Simulation summary

Formula	Space group	System	Functional	Remark	Result
La3Au3Bi4	I-43d	La on the Au site (La_{Au}), under the most favorable growth conditions for the defect	r²SCAN+rVV10 with HSE06 band edges	-	defect formation energy E^f for a mid-gap Fermi level 4.24 eV
Zr5NiSb3	P63/mcm	neutral vacancy on the Ni sublattice (V_{Ni}), under nickel-rich conditions	DFT (r2SCAN)	-	ΔE_f 0.80 eV
Ti3TaN4	Pm-3m	neutral Ti vacancy, Ti-rich	DFT (r2SCAN)	-	ΔE_f 2.04 eV
(010)-oriented kieserite-type ZnSeO4·H2O surface	-	a half-occupied layer of Zn termination above 2 O, from the bulk band edges	DFT (r2SCAN)	-	valence band maximum below the vacuum level 8.49 eV
RhSnS	P21/c	vacancy on the Rh sublattice (V_{Rh})	r²SCAN with HSE06 band edges	further charges may be stable	N_unpaired (q = +1) 0.00; N_unpaired (q = 0) 1
(10-11)-oriented Y10RhAl3 surface	P63/mmc	a half-occupied layer of Y termination above Y and 2 Al	DFT (r2SCAN)	-	E_vac − E_F 3.14 eV
(001)-oriented Mn2Al9 surface	P21/c	a half-occupied layer of Al termination above Mn	DFT (r2SCAN)	-	E_vac − E_F 3.96 eV
monoclinic ZrO2	P21/c	Cl on O's site	DFT (r2SCAN)	-	metastable charge-state transition level (2+/+) referenced to the VBM -0.22 eV
Zr5GeSb3	P63/mcm	(10-11) surface, ending in half a plane of Zr2Ge over Sb	DFT (r2SCAN)	-	mean of the two principal surface stresses (tension positive) 1.6 N/m
(0001)-oriented V5Al2C3 surface	R-3m	Al termination above V and C	DFT (r2SCAN)	-	E_vac − E_F 4.19 eV
α-aluminum oxide	R-3c	interstitial H atom paired with an interstitial H atom (H_{i}–H_{i})	DFT (r2SCAN)	-	metastable charge-state transition level (2+/+) referenced to the VBM 5.27 eV; metastable charge-state transition level (+/0) referenced to the VBM 1.14 eV; metastable charge-state transition level (-/2-) referenced to the VBM 4.44 eV
LaSeF (lanthanum fluoride selenide)	P63/mmc	substitutional Mg on the La site (Mg_{La})	r²SCAN with HSE06 band edges	further charges may be stable	zero-phonon line for electron capture in charge state 0 2.22 eV; relaxation energy for electron capture in charge state 0 0.55 eV; average phonon energy ⟨ħω⟩ for electron trapping at a defect of charge 0 26 meV; Huang–Rhys factor (lower bound) for electron capture in the 0 charge state 21.0; classical activation energy for non-radiative electron capture by a centre of charge 0 1.28 eV; PL band maximum ħω_max for radiative capture of a CBM electron in charge state 0 1.67 eV